[r2SCAN+rVV10] TaOCl2 (#12): net magnetization = 0.00 μB per atom
[DFT-r2SCAN] calcium lutetium hafnium nitride (CaLuHf2N4) (#10), (111) face: γ_surf = 1.31 J/m²